Computed values

With r2SCAN+SOC, we obtain for hexagonal As1 C2 Ge1 Zr4 [P-6m2] a heat of formation of -1.05 eV atom⁻¹.

Calculations on rhombohedral InS (indium monosulfide) [R-3m] (ε_biax = -3% in the (0001) plane) with PET-OMAD-S+D3(BJ) (machine-learned potential) yield a frequency of the lowest Γ-point optical mode (negative values denote imaginary frequencies) of 52.27 cm⁻¹.

With r2SCANh, we obtain for YInSb2S8 [C2/m] (remark: doubtful: it includes the strain energy of another functional's geometry) a formation energy referenced to the P2/m phases of InSbS₄ and YSbS₄ of 10.79 meV atom⁻¹.

Calculations on rhombohedral Cd5 Se8 Sn3 [R-3m] (ε_biax = -1.5% in the (0001) plane) with r²SCAN yield a lattice strain Δd/d0 of the (0001) planes of 1.521 %.

With rSCAN, we obtain for LaPd2Al [R-3m] an electronic DOS in a window of about ±0.2 eV centered on the Fermi energy of 0.521 states/eV per atom and a mean magnitude of the group velocity on the Fermi surface of 5.497 10⁵ m/s.

Calculations on 1T-TaSe2 [P-3m1] (+1.6% uniaxial strain along [11-20]) with r2SCAN+D3(BJ) yield an a of 3.488 Å, a lattice parameter c of 6.258 Å, a density of 8.455 g/cm3, a mean NN distance of 2.589 Å, a minimum first-shell coordination distance d_min of Ta of 2.589 Å and a largest Ta–ligand distance in the first coordination shell of 2.597 Å. When unstrained TaSe2 (1T, P-3m1) is measured, a = 3.477, c = 6.272 Å and the density is 8.569 g/cm³.

Calculations on orthorhombic antimony selenide (ε_biax = -3% in the (010) plane) with HSE06+D3 (remark: doubtful) yield a strain energy of 6.860 meV atom⁻¹.

With r²SCAN, we obtain for cubic Ag4 Mg1 Sn1 [F-43m] (remark: without LO-TO splitting) a top zone-centre optical mode of 250 cm⁻¹.

With GGA-PBEsol, we obtain for tetragonal Ba1 Mo1 O8 Sr1 W1 [I-4] a frequency of the lowest Γ-point optical mode (negative values denote imaginary frequencies) of 72.48 cm⁻¹.

With r²SCAN, we obtain for Pb2AuI7 [P-1] (remark: doubtful) a me* of 0.77 m_e.

With r²SCAN, we obtain for cubic Nb1 Ni5 [F-43m] (external pressure of 2 GPa) (remark: without LO-TO splitting) a top zone-centre optical mode of 460 cm⁻¹.

With HSE, we obtain for hexagonal S1 Ti2 [P6₃/mmc] (in the Ti₂Se lattice) an electronic DOS in a window of about ±0.2 eV centered on the Fermi energy of 0.518 states/eV per atom.